Calculated properties

1. RhNiCu (I4mm): GGA-PBE volume 12.6 Å³/atom